{"compound": "bare (111) surface of Cu2O", "system": "ordered monolayer of the thiol C6H6S (R-SH → RS* + H*, R = phenyl, H* on a surface anion), 3.23 molecules per nm², 1 per cell", "method": "rev-vdW-DF2", "remark": "not checked against measurements; a non-stoichiometric surface may be more stable; includes a rearrangement of the surface", "average reaction energy per adsorbate (uncoated surface and gas as reference, negative = favourable) [eV]": -2.11, "areal reaction energy ΔE/A (uncoated surface and gas as reference, ΔE < 0 favorable) [eV/nm²]": -6.8}